Simulation summary

r2SCAN+rVV10 gives F4̄3m ZnSe (110) on P4₂/mnm SnO₂ (110), fit 2 a work of interfacial separation of 0.704 J/m², a minimum distance across the interface d_min of 1.84 Å and a dipole potential step across the interface of -1.11 eV. r2SCAN+rVV10 with HSE06 band edges gives LaOI on ZrS2 (remark: this method failed a lab check: barrier for holes) an Ev(ZrS₂) - Ev(LaOI) of -0.00561 eV. r2SCAN+rVV10 predicts that R3̄m SrCeN₂ (101̄4) on P6₃mc AlN (112̄0) has a work of interfacial separation of 2.80 J/m², a minimum distance across the interface d_min of 1.97 Å and a dipole potential step across the interface of -3.20 eV. r2SCAN+rVV10 gives the Y₂SiO₅ (001)–Sn (100) interface (remark: this method failed a lab check: a work of adhesion's change between two substrates) a work of separation (WoS) of 0.650 J/m², a work of adhesion (limited to the metal's work of cohesion) of 0.647 J/m² and a contact angle θ of 84.8 deg. DFT-HSE06 gives Pb₂Y₂O₇ in Fd3̄m, #227 a computed bandgap energy of 2.3 eV. r2SCAN+rVV10 predicts that chalcopyrite magnesium silicon arsenide has a shear modulus μ of 32 GPa and a tensile modulus of 82 GPa. r2SCAN+rVV10 with HSE06 band edges gives P2₁/m HfSe₃ (001)/I4̄2d CuInSe₂ (103) an Ev(HfSe₃) - Ev(CuInSe₂) of -0.131 eV and an Ec(HfSe₃) - Ec(CuInSe₂) of -0.0462 eV. r2SCAN+rVV10 predicts that P4/mbm Mo₃B₂ (110) on I4̄ Ni₃P (101), fit 3 has a work of interfacial separation of 4.84 J/m², a minimum distance across the interface d_min of 1.99 Å and a work function difference (Mo₃B₂ minus Ni₃P) of -0.156 eV.